First-principles data

## α-cristobalite SiO2(101) with 4.9 single silanols per nm², etch step (*O)3Si(OH) + HI(g) → (*O)3SiI + H2O(g) (HI replacing OH), 1.63 nm² cell
transition-state theory on ωB97M-V//r2SCAN+rVV10 results
remark: r2SCAN+rVV10 missed its lab check on barriers
log10 of the gas-surface reaction rate per open site in s⁻¹ at 1 Torr and 25 °C, gas phase as the initial state: -12.9
log10 of the gas-surface reaction rate per open site in s⁻¹ at 1 Torr and 250 °C, gas phase as the initial state: -6.5
log10 of the gas-surface reaction rate per open site in s⁻¹ at 1 Torr and 600 °C, gas phase as the initial state: -3.1
log10 of the first-order rate constant in s⁻¹ for reaction of the adsorbed reactant at 25 °C: -5.4
log10 of the first-order rate constant in s⁻¹ for reaction of the adsorbed reactant at 250 °C: 2.2

## gas-phase DEA reaction YCl3 + e⁻ → YCl2⁻ + Cl
CCSD(T)//ωB97X-D3(BJ) results
remark: not checked against measurements
thermodynamic threshold (T = 0 K): 3.66 eV

## isolated neutral Br–La diatomic system, lowest-energy electronic state found
scalar-relativistic r2SCAN results
energy gap between the two lowest electronic configurations found at 0.35 Å: 0.12 eV
energy gap between the two lowest electronic configurations found at 0.45 Å: 0.14 eV
energy gap between the two lowest electronic configurations found at 0.5 Å: 0.75 eV
energy gap between the two lowest electronic configurations found at 0.7 Å: 0.40 eV
energy gap between the two lowest electronic configurations found at 1 Å: 0.56 eV
energy gap between the two lowest electronic configurations found at 1.1 Å: 0.12 eV

## Co(CO)3(NO)(ads) on clean Mo(110), undissociated, 0.89 molecules/nm²
r2SCAN+rVV10 results
remark: this method missed its lab check
ΔE_ads (negative means binding): -5.94 eV